[B3LYP-D4/C-PCM] the aqueous cleavage of the B-N bond of B(OH)2-NHB(NH2)2 (a cluster model of boron nitride) by H3PO4, 3 further explicit waters, etchant at 1 mol/L, associative path (remark: this method missed its lab check): Gibbs energy rise at 25 °C (between the two points that set ωB97M-V's barrier) = 30.4 kJ/mol
[B3LYP-D4/C-PCM] aqueous-phase reaction of HF₂⁻ with Ge(OH)₃-GeH₃ (Ge cluster model) that breaks the Ge-Ge bond, extra explicit waters: 3, etchant: 1 M, mechanism: associative (remark: this method missed its lab check; ωB97M-V's barriers for Ge and SiGe are far above those from measured etch rates): Gibbs energy rise at 25 °C (between the two points that set ωB97M-V's barrier) = 156.5 kJ/mol
[B3LYP-D4/C-PCM] the aqueous cleavage of the Ga-As bond of GaCl2(H2O)-AsH2 (a cluster model of GaAs) by HCl, 3 further explicit waters, etchant at 1 mol/L, its parts already together, a path on which the metal first binds the new group (remark: this method missed its lab check; the metal has fewer neighbors than in many solids, so may react far more easily than its film; the metal may hold too few waters; ωB97M-V's barriers on metals are below measured ones): Gibbs energy rise at 25 °C (between the two points that set ωB97M-V's barrier) = 41.6 kJ/mol
[B3LYP-D4/C-PCM] the aqueous cleavage of the Si-Si bond of SiH(SiH3)2-SiH3 (a cluster model of silicon) by water (helped by HF), 3 further explicit waters, etchant at 1 mol/L, direct path with no adduct (remark: this method missed its lab check): Gibbs energy rise at 25 °C (between the two points that set ωB97M-V's barrier) = 169.0 kJ/mol
[B3LYP-D4/C-PCM] Zr–N bond breaking by HF₂⁻(aq) in the ZrF₃-NHZr(OH)₃ cluster model of an oxidized Zr nitride surface, 3 additional explicit water molecules, 1 M etchant, pathway in which the metal first binds the incoming group (remark: this method missed its lab check; another path, with a much lower barrier, may be taken instead; the metal has fewer neighbors than in many solids, so may react far more easily than its film; the metal may hold too few waters; ωB97M-V's barriers on metals are below measured ones; forms with a further bridge, which can be much lower, were left out): Gibbs energy rise at 25 °C (between the two points that set ωB97M-V's barrier) = 81.4 kJ/mol
[B3LYP-D4/C-PCM] aqueous cleavage of the Ge-Si bond of Ge(OSiH3)2(SiH3)-SiH3 (a cluster model of SiGe under its native oxide) by water, in neat water with 3 additional explicit waters, direct route without adduct formation (remark: this method missed its lab check; ωB97M-V's barriers for Ge and SiGe are far above those from measured etch rates): Gibbs energy rise at 25 °C (between the two points that set ωB97M-V's barrier) = 170.8 kJ/mol
[B3LYP-D4/C-PCM] the aqueous cleavage of the Si-Si bond of SiH3-SiH3 (a cluster model of silicon) by HF, 3 further explicit waters, etchant at 1 mol/L, associative path (remark: this method missed its lab check): Gibbs energy rise at 25 °C (between the two points that set ωB97M-V's barrier) = 126.8 kJ/mol
[B3LYP-D4/C-PCM] HF-assisted water attack on SiH(SiH₃)₂–Cl (molecular model of halogen-etched silicon) with Si–Cl bond rupture in aqueous solution, extra explicit waters: 3, etchant: 1 M, mechanism: associative (remark: this method missed its lab check; rough, as its top isn't a saddle): Gibbs energy rise at 25 °C (between the two points that set ωB97M-V's barrier) = 44.1 kJ/mol
[B3LYP-D4/C-PCM] Y–O bond cleavage by H₃PO₄ in the yttrium silicate cluster model Y(OH)₂(H₂O)-OSi(OH)₃ in aqueous solution, 3 additional explicit water molecules, 1 M etchant, pathway in which the metal first binds the incoming group (remark: this method missed its lab check; rough, as its top isn't a saddle; the metal has fewer neighbors than in many solids, so may react far more easily than its film; the metal may hold too few waters; ωB97M-V's barriers on metals are below measured ones; forms with a further bridge, which can be much lower, were left out): Gibbs energy rise at 25 °C (between the two points that set ωB97M-V's barrier) = 27.1 kJ/mol
[B3LYP-D4/C-PCM] reaction in water in which the HO₂⁻ anion oxidizes the Ge–H bond of the Ge cluster model GeH(GeH₃)₂-H, single-step oxidation in 1 M etchant, 6 extra water molecules treated explicitly (remark: this method missed its lab check; ωB97M-V's barriers for Ge and SiGe are far above those from measured etch rates): Gibbs energy rise at 25 °C (between the two points that set ωB97M-V's barrier) = 106.5 kJ/mol
[B3LYP-D4/C-PCM] the aqueous cleavage of the Si-O bond of Si-OH at a corner of the cage Si4O6, whose other corners bear H (a cluster model of SiO2) by H3PO4, 3 further explicit waters, etchant at 1 mol/L, associative path (remark: this method missed its lab check): Gibbs energy rise at 25 °C (between the two points that set ωB97M-V's barrier) = 31.7 kJ/mol
[B3LYP-D4/C-PCM] cleavage of the Si–O bond by aqueous OH⁻ in the SiF₃-OSiF₃ cluster model of SiO₂, extra explicit waters: 3, etchant: 1 M, mechanism: associative (remark: this method missed its lab check): Gibbs energy rise at 25 °C (between the two points that set ωB97M-V's barrier) = 39.3 kJ/mol